Simulation summary

1. substitutional F at the O site in amorphous InGaZnO4, O site originally coordinated by Ga (1.83 Å) and two Zn (1.93 and 1.96 Å): HISS (remark: a learned potential made the glass; not checked against measurements; one site in one model; the ion has left its site, so it's more like an interstitial near a neutral vacancy) (+/−) thermodynamic transition level below the conduction band edge -0.53 eV